DFT results

1. tetragonal MnNi2Si (P4_2/mmc): PBE (remark: not the ground state) computed energy band gap 0.0 eV